DFT results

TiPd₂ intermetallic (space group I4/mmm); LDA+SOC; D(E) averaged from about 0.2 eV below to about 0.2 eV above E_F 0.727 states/eV per atom; mean magnitude of the group velocity on the Fermi surface 3.076 10⁵ m/s